Simulation summary

cyclo-CH2CH2CH2CHCH adsorbed on Mo(111) by rev-vdW-DF2 → shortest bond from adsorbate C to surface Mo 2.28 Å, shortest bond from adsorbate H to surface Mo 2.09 Å, C-H bond length within the adsorbate 1.14 Å, longest C-C bond length within the adsorbate 1.54 Å